{"formula": "Al2B2N3P", "sg": "Pmm2", "xc": "HSE06@PBE", "calculated lowest direct bandgap [eV]": 2.309}
{"formula": "ordered GeS₀.₂₅Se₀.₇₅", "sg": "Pm", "xc": "HSE06@PBE", "calculated lowest direct bandgap [eV]": 1.447}